{"compound": "LuYO3", "space_group": "P3m1", "system": "(11-20)-oriented surface, 7.2 Å film", "method": "HSE06@PBE", "calculated energy gap [eV]": 4.3}